DFT results

- HfMn5Ni [I4mm]: r2SCAN with spin-orbit coupling in second variation orbital magnetic moment of the most magnetic atom (r2SCAN) 0.006 Bohr magnetons
- Bi2CdFeO6 [R3]: r2SCAN with spin-orbit coupling in second variation orbital magnetic moment of the most magnetic atom (r2SCAN) 0.013 Bohr magnetons
- Mn2Ir4ZnGa [P4/mmm]: r2SCAN with spin-orbit coupling in second variation orbital magnetic moment of the most magnetic atom (r2SCAN) 0.052 Bohr magnetons
- VCo2IrH [P42/mmc]: r2SCAN with spin-orbit coupling in second variation orbital magnetic moment of the most magnetic atom (r2SCAN) -0.011 Bohr magnetons
- FeTiOsO6 [P312]: r2SCAN with spin-orbit coupling in second variation orbital magnetic moment of the most magnetic atom (r2SCAN) 0.035 Bohr magnetons
- trigonal CaMgMnBi2 [P-3m1]: r2SCAN with spin-orbit coupling in second variation orbital magnetic moment of the most magnetic atom (r2SCAN) 0.065 Bohr magnetons
- RbVCl3 [P63/mmc]: r2SCAN with spin-orbit coupling in second variation orbital magnetic moment of the most magnetic atom (r2SCAN) -0.021 Bohr magnetons
- trigonal K2AgCrCl6 [P-3m1]: r2SCAN with spin-orbit coupling in second variation orbital magnetic moment of the most magnetic atom (r2SCAN) -0.018 Bohr magnetons
- cubic Pb2MnTeO6 [Fm-3m]: r2SCAN with spin-orbit coupling in second variation orbital magnetic moment of the most magnetic atom (r2SCAN) 0.001 Bohr magnetons
- YCo2 [I41/amd]: r2SCAN with spin-orbit coupling in second variation orbital magnetic moment of the most magnetic atom (r2SCAN) 0.064 Bohr magnetons
- Pb2Fe2O5 [I4/mmm]: r2SCAN with spin-orbit coupling in second variation orbital magnetic moment of the most magnetic atom (r2SCAN) 0.013 Bohr magnetons
- tetragonal Fe5RhN4 [P-4m2]: r2SCAN with spin-orbit coupling in second variation orbital magnetic moment of the most magnetic atom (r2SCAN) 0.020 Bohr magnetons
- Rb2KFeF6 [Fm-3m]: r2SCAN with spin-orbit coupling in second variation orbital magnetic moment of the most magnetic atom (r2SCAN) 0.008 Bohr magnetons
- cubic Cs2NaFeF6 [Fm-3m]: r2SCAN with spin-orbit coupling in second variation orbital magnetic moment of the most magnetic atom (r2SCAN) 0.010 Bohr magnetons
- VReCl6 [P312]: r2SCAN with spin-orbit coupling in second variation orbital magnetic moment of the most magnetic atom (r2SCAN) -0.042 Bohr magnetons
- tetragonal RbFeF4 [I4_1/a]: r2SCAN with spin-orbit coupling in second variation orbital magnetic moment of the most magnetic atom (r2SCAN) 0.009 Bohr magnetons